[binary-encounter-Bethe (BEB) theory on Hartree-Fock orbitals with an ωB97M-V threshold] gaseous SiF2ClI, name: chlorodifluoroiodosilane (remark: not checked against measurements): maximum of the total ionization cross section σ_ion(E) for electron collisions = 11.4 Å², electron energy at the peak of the ionisation cross section = 74 eV
[binary-encounter-Bethe (BEB) theory on Hartree-Fock orbitals with an ωB97M-V threshold] gaseous TaCl3(NH2), name: amidotrichlorotantalum (remark: not checked against measurements; Hartree-Fock's electronic state may differ from DFT's): maximum of the total ionization cross section σ_ion(E) for electron collisions = 15.7 Å², electron energy at the peak of the ionisation cross section = 72 eV
[binary-encounter-Bethe (BEB) theory on Hartree-Fock orbitals with an ωB97M-V threshold] gaseous Cu(OAc), name: (acetato)copper (remark: not checked against measurements; its ionization threshold is unsure; Hartree-Fock's electronic state may differ from DFT's): maximum of the total ionization cross section σ_ion(E) for electron collisions = 10.3 Å², electron energy at the peak of the ionisation cross section = 102 eV
[binary-encounter-Bethe (BEB) theory on Hartree-Fock orbitals with an ωB97M-V threshold] gaseous SnH(OH)2, name: hydridodihydroxotin (remark: not checked against measurements): maximum of the total ionization cross section σ_ion(E) for electron collisions = 7.45 Å², electron energy at the peak of the ionisation cross section = 78 eV
[binary-encounter-Bethe (BEB) theory on Hartree-Fock orbitals with an ωB97M-V threshold] gaseous PtF2, name: platinum difluoride (remark: not checked against measurements; Hartree-Fock's electronic state may differ from DFT's): maximum of the total ionization cross section σ_ion(E) for electron collisions = 6.42 Å², electron energy at the peak of the ionisation cross section = 106 eV
[binary-encounter-Bethe (BEB) theory on Hartree-Fock orbitals with an ωB97M-V threshold] gaseous SnH2I2, name: dihydridodiiodotin (remark: not checked against measurements): maximum of the total ionization cross section σ_ion(E) for electron collisions = 15.0 Å², electron energy at the peak of the ionisation cross section = 54 eV
[binary-encounter-Bethe (BEB) theory on Hartree-Fock orbitals with an ωB97M-V threshold] gaseous S(OH)(OEt), name: ethoxo(hydroxo)sulfur (remark: not checked against measurements): maximum of the total ionization cross section σ_ion(E) for electron collisions = 11.6 Å², electron energy at the peak of the ionisation cross section = 82 eV
[binary-encounter-Bethe (BEB) theory on Hartree-Fock orbitals with an ωB97M-V threshold] gaseous AuCl(PF3), name: chloro(trifluorophosphine)gold (remark: not checked against measurements; Hartree-Fock's electronic state may differ from DFT's): maximum of the total ionization cross section σ_ion(E) for electron collisions = 13.1 Å², electron energy at the peak of the ionisation cross section = 90 eV
[binary-encounter-Bethe (BEB) theory on Hartree-Fock orbitals with an ωB97M-V threshold] gaseous MoO, name: molybdenum monoxide (remark: not checked against measurements; Hartree-Fock's electronic state may differ from DFT's): maximum of the total ionization cross section σ_ion(E) for electron collisions = 6.58 Å², electron energy at the peak of the ionisation cross section = 72 eV
[binary-encounter-Bethe (BEB) theory on Hartree-Fock orbitals with an ωB97M-V threshold] gaseous SnCl4(NHMe2), name: tetrachloro(dimethylamine)tin (remark: not checked against measurements): maximum of the total ionization cross section σ_ion(E) for electron collisions = 22.9 Å², electron energy at the peak of the ionisation cross section = 72 eV
[binary-encounter-Bethe (BEB) theory on Hartree-Fock orbitals with an ωB97M-V threshold] gaseous RhF(CO)3, name: tricarbonylfluororhodium (remark: not checked against measurements; Hartree-Fock's electronic state may differ from DFT's): maximum of the total ionization cross section σ_ion(E) for electron collisions = 13.1 Å², electron energy at the peak of the ionisation cross section = 100 eV
[binary-encounter-Bethe (BEB) theory on Hartree-Fock orbitals with an ωB97M-V threshold] gaseous IrF(NH2), name: amidofluoroiridium (remark: not checked against measurements; Hartree-Fock's electronic state may differ from DFT's; a ground state's spin is unsure): maximum of the total ionization cross section σ_ion(E) for electron collisions = 8.76 Å², electron energy at the peak of the ionisation cross section = 87 eV
[binary-encounter-Bethe (BEB) theory on Hartree-Fock orbitals with an ωB97M-V threshold] gaseous BBr3(PMe3), name: tribromo(trimethylphosphine)boron (remark: not checked against measurements): maximum of the total ionization cross section σ_ion(E) for electron collisions = 25.4 Å², electron energy at the peak of the ionisation cross section = 66 eV
[binary-encounter-Bethe (BEB) theory on Hartree-Fock orbitals with an ωB97M-V threshold] gaseous GaF3, name: gallium trifluoride (remark: its ionization threshold is unsure): maximum of the total ionization cross section σ_ion(E) for electron collisions = 5.43 Å²
[binary-encounter-Bethe (BEB) theory on Hartree-Fock orbitals with an ωB97M-V threshold] gaseous AlBr3(CO), name: tribromo(carbonyl)aluminium (remark: not checked against measurements): maximum of the total ionization cross section σ_ion(E) for electron collisions = 16.3 Å², electron energy at the peak of the ionisation cross section = 66 eV
[binary-encounter-Bethe (BEB) theory on Hartree-Fock orbitals with an ωB97M-V threshold] gaseous Rh(thd), name: (2,2,6,6-tetramethyl-3,5-heptanedionato)rhodium (remark: not checked against measurements; Hartree-Fock's electronic state may differ from DFT's; a ground state's spin is unsure; spin-contaminated): maximum of the total ionization cross section σ_ion(E) for electron collisions = 35.8 Å², electron energy at the peak of the ionisation cross section = 78 eV
[binary-encounter-Bethe (BEB) theory on Hartree-Fock orbitals with an ωB97M-V threshold] gaseous ZnMe(NCO), name: (isocyanato)(methyl)zinc (remark: not checked against measurements): maximum of the total ionization cross section σ_ion(E) for electron collisions = 9.83 Å², electron energy at the peak of the ionisation cross section = 88 eV
[binary-encounter-Bethe (BEB) theory on Hartree-Fock orbitals with an ωB97M-V threshold] gaseous Zr(CH2Ph)Cl3, name: (benzyl)trichlorozirconium (remark: not checked against measurements; Hartree-Fock's electronic state may differ from DFT's): maximum of the total ionization cross section σ_ion(E) for electron collisions = 27.1 Å², electron energy at the peak of the ionisation cross section = 74 eV
[binary-encounter-Bethe (BEB) theory on Hartree-Fock orbitals with an ωB97M-V threshold] gaseous Hf(SiMe3)Cl3, name: trichloro(trimethylsilyl)hafnium (remark: not checked against measurements; Hartree-Fock's electronic state may differ from DFT's): maximum of the total ionization cross section σ_ion(E) for electron collisions = 24.6 Å², electron energy at the peak of the ionisation cross section = 70 eV
[binary-encounter-Bethe (BEB) theory on Hartree-Fock orbitals with an ωB97M-V threshold] gaseous GaMe(NEt2), name: (diethylamido)(methyl)gallium (remark: not checked against measurements): maximum of the total ionization cross section σ_ion(E) for electron collisions = 19.0 Å², electron energy at the peak of the ionisation cross section = 74 eV
[binary-encounter-Bethe (BEB) theory on Hartree-Fock orbitals with an ωB97M-V threshold] gaseous AsOF, name: fluorooxoarsenic (remark: not checked against measurements): maximum of the total ionization cross section σ_ion(E) for electron collisions = 5.28 Å², electron energy at the peak of the ionisation cross section = 94 eV
[binary-encounter-Bethe (BEB) theory on Hartree-Fock orbitals with an ωB97M-V threshold] gaseous TiCl3(OPh), name: trichloro(phenoxo)titanium (remark: not checked against measurements; Hartree-Fock's electronic state may differ from DFT's): maximum of the total ionization cross section σ_ion(E) for electron collisions = 24.4 Å², electron energy at the peak of the ionisation cross section = 77 eV
[binary-encounter-Bethe (BEB) theory on Hartree-Fock orbitals with an ωB97M-V threshold] gaseous NiCl2(NCMe), name: (acetonitrile)dichloronickel (remark: not checked against measurements; Hartree-Fock's electronic state may differ from DFT's): maximum of the total ionization cross section σ_ion(E) for electron collisions = 14.7 Å², electron energy at the peak of the ionisation cross section = 78 eV
[binary-encounter-Bethe (BEB) theory on Hartree-Fock orbitals with an ωB97M-V threshold] gaseous InCp, name: (cyclopentadienyl)indium (remark: not checked against measurements): maximum of the total ionization cross section σ_ion(E) for electron collisions = 15.4 Å², electron energy at the peak of the ionisation cross section = 70 eV